Calculated properties

- InSb (indium monoantimonide) in Imm2, (100) surface plane, 8.4 Å film: DFT (PBE) work function 4.4 eV [lab value: InSb (F-43m): work function 4.77 eV (300 K, photoelectric emission)]
- eta-AuSn4(001) surface in Ccce, 6.7 Å film: DFT (PBE) work function 4.0 eV
- In2BiTe3, (10-10)-oriented film, about 8 Å thick ({211} on the underlying cubic axes): DFT (PBEsol) work function 4.2 eV
- costibite CoSbS in Pmn21, (100) surface, 5.4 Å film: r2SCAN meta-GGA (remark: doubtful) work function 4.7 eV